First-principles data

## LiScSTe in Pmm2, No. 25, (001) in-plane biaxial strain of -1%
DFT-PBEsol results
longest distance from S to its first shell of neighbours: 2.466 Å
strain normal to the (001) plane: 0.908 %

## LiCuS2 in Pnnm, No. 58, (010) in-plane biaxial strain of -1.5%
DFT-PBEsol results
longest distance from S to its first shell of neighbours: 2.216 Å
strain normal to the (010) plane: 1.471 %